DFT results

Within r²SCAN, La2MgSnO6 (R-3) is found to have a density of 6.66 g/cm³, an energy relative to the most stable decomposition products of 14 meV/atom and an E_coh of 6.05 eV per atom.
Within r²SCAN, Al3TeS2 (Cm) is found to have a density of 2.88 g/cm³, an energy relative to the most stable decomposition products of 46 meV/atom and an E_coh of 3.97 eV per atom.